- ZnInAsSe (R3m): SevenNet-0 (machine-learned potential) E_form -0.44 eV atom⁻¹